| Crystal | Space group | System | Functional | Remark | Result |
|---|---|---|---|---|---|
| CaAu<sub>2</sub>Al(100) surface | Pnma | 11.2 Å thick film | DFT (PBEsol) | - | surface energy 1.3 J/m2 |
| Co<sub>3</sub>AuSn<sub>2</sub> | - | film, in (10-10) orientation,, around 11 Å in thickness, indices relative to the ordered structure's axes, outermost Sn exchanged for In | HSE06 hybrid DFT | - | density of states within about 0.2 eV of the Fermi level 0.263 states/eV per atom; spin polarisation near the Fermi level 1.55 %; largest spin moment on one atom 1.968 μB |
| HgZn<sub>2</sub>SSe<sub>2</sub>(010) surface | Imm2 | 8.1 Å thick film | HSE06 hybrid DFT | - | surface energy 0.3 J/m2 |
| Au3Ag2Bi3 | P63/mcm | In substituting for Ag, 1 in 8 | r2SCAN meta-GGA | - | density of states within about 0.4 eV of the Fermi level 0.361 states/eV per atom |
| Ti<sub>2</sub>Ir<sub>13</sub>Rh | Cm | closely spaced impurity pair | r2SCAN meta-GGA | - | shortest distance between the two Rh atoms 2.723 Å |
| Ti<sub>5</sub>Nb | P2/m | - | r2SCAN meta-GGA | - | volume 17 Å³/atom |
| NbFeS<sub>5</sub> | P2<sub>1</sub>/m | freestanding sheet, 2L | HSE06 hybrid DFT | - | theoretical band gap 0.0 eV |
| GaS | R-3m | Hf replacing Ga, 1 in every 14 substituted | DFT-LDA | doubtful: it includes the strain energy of another functional's geometry | substitution energy 0.5 eV |
| Sr<sub>2</sub>PdCu<sub>4</sub>Sb<sub>3</sub> | P-4m2 | neutral Sr self-interstitial, 30-atom supercell, referenced to the pure elements | PET-OMat-S (machine-learned potential) | - | formation energy 2.8 eV |
| Ca<sub>3</sub>Mg<sub>4</sub>(001) surface | I4/mmm | 14.7 Å thick film | DFT (PBEsol) | - | surface energy 0.5 J/m2 |
| Co8Ga7Ni | Fd-3m | far pair | DFT (PBEsol) | - | density of states within about 0.4 eV of the Fermi level 0.681 states/eV per atom; spin polarisation near the Fermi level -1.60 %; net spin moment of the cell 1.687 μB; largest spin moment on one atom 0.266 μB |
| Cu<sub>2</sub>InAlS<sub>4</sub>(100) surface | I-42m | 8.1 Å thick film | r2SCAN meta-GGA | - | mean distance to the nearest neighbour 2.289 Å; distance between the film's outermost nuclei 7.696 Å; shortest distance between two atoms 2.197 Å |
| Hf<sub>5</sub>Rh<sub>4</sub>Cu(110) surface | P4/mmm | 9.2 Å thick film | HISS | - | work function 4.1 eV |
| Y<sub>4</sub>GaTeSe<sub>2</sub> | P2/m | Sn replacing Ga, 1 in every 4 substituted | HISS | - | density of states within about 0.4 eV of the Fermi level 0.279 states/eV per atom |
| NbAuAl | P-6m2 | neutral Au-on-Nb antisite, 36-atom supercell, referenced to the pure elements | r2SCAN meta-GGA | - | formation energy 0.2 eV |
| Al<sub>2</sub>C | P6<sub>3</sub>/mmc | Zn replacing Al, 1 in every 36 substituted | optB88-vdW | doubtful: it includes the strain energy of another functional's geometry | substitution energy 1.2 eV |